First-principles data

CsInSe (P4/nmm) by SCAN → heat of formation -0.71 eV atom⁻¹
Ga$_2$SeS (P$\bar{3}$m1) by r2SCAN+D3(BJ) → heat of formation -0.74 eV atom⁻¹